First-principles data

## clean (001) surface of C54-type TiSi2, reaction Hf(NMe2)4 → C8H23HfN4* + H* (by C-H scission; Hf(NMe2)4 = tetrakis(dimethylamido)hafnium) at a full inhibitor layer of butanal (bound by butanal → C4H7O* + H*; 3.8 per nm²), supercell area 1.57 nm², p_gas = 10 Pa
transition-state theory on rev-vdW-DF2//r2SCAN+rVV10 results
remark: not checked against measurements; an unconfirmed saddle; the inhibitors move aside, over an unknown barrier; the slab has a lower form; with estimated vibrations
activation energy for reaction out of the adsorbed state from the Arrhenius equation at 250 °C: 0.87 eV
log10(k/s⁻¹) from the adsorbed state at 250 °C: -0.4
log10 of the probability of reaction per gas-surface collision at 250 °C: -12.6